Simulation summary

r2SCAN meta-GGA gives the (100) surface of LiZnPO4 (Pna21) (ending in LiZnO2 over O) a γ_surf of 0.68 J/m^2.